When an In atom (neighbours O at 2.06, 2.09, 2.11, 2.11 and 2.29 Å; nearest metal Zn at 3.10 Å; 2.42 Å from the defect) at an O vacancy (charge +1; the missing O was bonded to 3 In; nearest metals In at 2.2 Å, In at 2.2 Å, In at 2.4 Å, Zn at 3.2 Å and Zn at 3.4 Å) in amorphous In-Zn oxide (In:Zn = 1:1) is calculated with LAK on r2SCAN geometries (remark: not checked against measurements; a learned potential made the glass; it may ionize in a larger cell; the isotropic part lacks core polarization; this form is never the stable one in HSE06), the isotropic hyperfine parameter a for In-115 is 104 MHz, the smallest-magnitude principal value of the ¹¹⁵In hyperfine tensor is 98.0 MHz, the intermediate-magnitude principal value of the ¹¹⁵In hyperfine tensor is 98.0 MHz and the principal value of A(¹¹⁵In) with the largest magnitude is 115 MHz.

When an In atom (neighbours O at 2.07, 2.09, 2.17, 2.18 and 2.28 Å; nearest metal Ga at 3.01 Å; 4.96 Å from the defect) at an O vacancy (charge +1; the missing O was bonded to 2 Ga and 1 Zn; nearest metals Ga at 1.7 Å, Ga at 1.9 Å, Zn at 2.3 Å, Ga at 3.6 Å and In at 3.8 Å) in amorphous InGaZnO₄ with a low mass density of 4.75 g cm⁻³ is calculated with LAK on r2SCAN geometries (remark: not checked against measurements; a learned potential made the glass; the isotropic part lacks core polarization; this form is never the stable one in HSE06), the isotropic hyperfine parameter a for In-115 is 118 MHz, the smallest-magnitude principal value of the ¹¹⁵In hyperfine tensor is 116 MHz, the intermediate-magnitude principal value of the ¹¹⁵In hyperfine tensor is 116 MHz and the principal value of A(¹¹⁵In) with the largest magnitude is 122 MHz.